formula	space group	system	measured	theory	remark	result
anatase-type TiO2 containing 1 oxygen vacancy and 2 Ti-site Lu for every 16 formula units	-	lowest in energy of the arrangements tried, cell shape and volume relaxed, space group P1, parent anatase cell axes with a ≤ b	-	DFT-PBEsol	not checked against measurements	lattice constant a 3.794 Å; lattice constant b 3.798 Å; lattice constant c 9.839 Å; volume per formula unit 35.45 Å³; largest deviation of a cell angle from 90° 0.1 degrees
calcium- and titanium-codoped wurtzite GaN, with 12.5% and 12.5% of cation sites occupied, respectively	-	no applied stress, one SQS realization with cell contents Ga36Ca6Ti6N48	-	DFT (LDA)	not checked against measurements	lattice constant a 3.245 Å; lattice constant c 5.174 Å
Sn-doped CaTiO3 perovskite (3 Sn replacing Ti per 8 f.u.)	-	one special quasirandom structure, stress-free, space group P1, pseudo-cubic axes ordered a ≤ b ≤ c	-	DFT-PBEsol	not checked against measurements	lattice constant a 3.851 Å; lattice constant b 3.867 Å; lattice constant c 3.871 Å; volume per formula unit 57.62 Å³; mean bond angle at the anions that join octahedra 150.3 degrees; largest deviation of a cell angle from 90° 1.5 degrees
wurtzite AlN with 8.33% La on the cation sublattice	-	(0001) thin film under +2% biaxial strain, one quasirandom Al44La4N48 supercell	-	DFT (LDA)	not checked against measurements	lattice constant a 3.225 Å; lattice constant c 4.965 Å
polar Pca2₁ phase of ZrO2 with 6.25 cat.% La and compensating vacancies on 1.56% of O sites	-	(001) thin film under -2% biaxial strain, one quasirandom Zr30La2O63 supercell	-	DFT-PBEsol	not checked against measurements	lattice constant a 5.179 Å; lattice constant b 4.975 Å; lattice constant c 5.189 Å
CaPt2Ge2	P4/nmm	-	-	RPBE	the lattice has imaginary phonons at 295 K in one or more functionals	lattice constant a 4.3862 Å; lattice constant c 10.3048 Å
zinc- and titanium-codoped wurtzite GaN, with 25% and 25% of cation sites occupied, respectively	-	no applied stress, one SQS realization with cell contents Ga24Zn12Ti12N48	-	DFT-PBEsol	not checked against measurements	lattice constant a 3.223 Å; lattice constant c 5.186 Å
ε-NiIn	P6/mmm	-	a = 5.25 Å (CoSn type (B35))	DFT-PBEsol	-	lattice constant a 5.1931 Å; lattice constant c 4.3103 Å